DFT results

r²SCAN+rVV10 gives one Li atom on free-standing monolayer 1H-MoTe2 with two Te vacancies, one in each face and as close as they can be (where it lands) (remark: this method missed its lab check) a distance from the sheet's mid-plane of 2.48 Å.

PW6B95-D3(BJ)//ωB97X-D3(BJ) predicts that the product-side complex on the gas-phase pathway from SiCl(CH₃)₃ + Si(O)(OSiH₃)₃ to SiCl(CH₂)(CH₃)₂ + Si(OH)(OSiH₃)₃ (doublet; second reactant: a molecular model of a non-bridging oxygen, which is an Si-O radical; surface modeled: silica) (remark: not checked against measurements) has a relative enthalpy at 298 K (vs. separated reactants) of -107.1 kJ mol⁻¹.

GGA-PBEsol gives a missing Rh atom in the fcc Rh(331) surface (ideal cut) (remark: the same calculation in r2SCAN missed its lab check on pure metals' adatoms) an Em (∥ [1̄10]) of 1.26 eV, an E_f + Em for diffusion parallel to [1̄10] of 1.87 eV, an Em (⊥ [1̄10]) of 2.21 eV and a total diffusion barrier perpendicular to [1̄10] (formation energy plus migration barrier) of 2.83 eV.

ωB97M-V/C-PCM//B3LYP-D4 predicts that the aqueous reaction HF + Si(OH)3(OSi(OH)(OSi(OH)3)2) → Si(OH)4 + Si(OH)3(OSiF(OH)(OSi(OH)3)) (undissociated molecules at 1 mol/L in pure water, no explicit solvent) (remark: checked against only a few measurements) has a Gibbs free energy of reaction at 25 °C of -14.5 kJ mol⁻¹.

ωB97M-V//r²SCAN+rVV10 predicts that the etch step Br2(g) → Br (on 1 O) + Br (on 1 Ti) (Br2 breaking its Br-Br bond) on clean (110) facet of rutile-structured TiO₂ (1.15 nm² cell) (remark: not checked against measurements; sensitive to the slab's thickness) has an adsorption energy before reaction (negative if bound) of -0.71 eV and a reaction energy from the separated reactants to the product of -0.39 eV.

B2GP-PLYP-D3(BJ)//ωB97X-D3(BJ) gives the gas-phase dissociative ionization e⁻ + SiH(NHtBu) → Si(NHtBu)⁺ + H + 2 e⁻ (remark: not checked against measurements) a thermodynamic threshold energy at 0 K of 9.33 eV.

one-shot HSE06 on r²SCAN+rVV10 orbitals and geometries gives a free-standing (110) film of 6 cation layers cut from tetragonal (P42/nmc) ZrO2 (indexed on a 3.6 × 3.6 × 5.2 Å cell, with 2 HCl taken up on each face per 26 Å² cell) (remark: not checked against measurements) an energy of the parent bulk crystal relative to the bulk monoclinic (P21/c) phase of 96.6 meV per cation.

transition-state theory on r²SCAN+rVV10 predicts that the reaction O-[C3H9Si]* + AlCl3 → O-AlCl2* + [C3H9Si]Cl at a full inhibitor layer of (dimethylamino)trimethylsilane (bound by SiMe3(NMe2) + H* → SiC3H9* + C2H7N; 0.7 per nm²) on methylated amorphous SiO2 (a model of SiOCH), with 2.8 Si-CH3 and 1.4 OH per nm² (1.45 nm² cell, gas at 10 Pa) (remark: not checked against measurements; one patch of a glass that a learned potential made; the slab may have a lower form; with estimated vibrations) has a log10 of the net rate per site in s⁻¹ at 150 °C, ignoring competing reactions of -3.5, a log10 of the net rate per site in s⁻¹ at 250 °C, ignoring competing reactions of -2.7 and a log10 of the net rate per site in s⁻¹ at 350 °C, ignoring competing reactions of -2.4.